Simulation summary

At the r2SCAN meta-GGA level, O diffusion along the coincidence interface of Ir(111) with Ta-terminated WC-type TaN(0001) (matched at 16:13 surface cells, rotated by 13.9°, TaN strained by 2.7% and 2.7%) (remark: this method missed its lab check; an idealized interface) shows a migration barrier of the interstitial O (along [-101]) of 2.82 eV and a migration barrier of the interstitial O (along [1-21]) of 2.82 eV.
According to DFT (PBEsol), O diffusion along the coincidence interface of Ru(0001) with Ta-terminated WC-type TaN(0001) (lattices matched 16:13 by surface cells, in-plane rotation 13.9°, TaN lattice strained to fit by 2.2% and 2.2%) (remark: the same calculation in r2SCAN missed its lab check; an idealized interface) has a migration barrier of the interstitial O (along [2-1-10]) of 1.97 eV and a migration barrier of the interstitial O (along [01-10]) of 1.97 eV.
At the RPBE level, O diffusion along the coincidence interface of Cu(001) with TiN(001) (lattices matched 13:9 by surface cells, in-plane rotation 33.7°, TiN lattice strained to fit by 1.5% and 1.5%) (remark: the same calculation in r2SCAN missed its lab check; an idealized interface) shows a migration barrier of the interstitial O (along [110]) of 0.90 eV and a migration barrier of the interstitial O (along [-110]) of 0.90 eV.
According to DFT (PBEsol), O migration in bulk fcc Au (remark: the same calculation in r2SCAN missed its lab check) has a migration barrier of the interstitial O of 0.60 eV.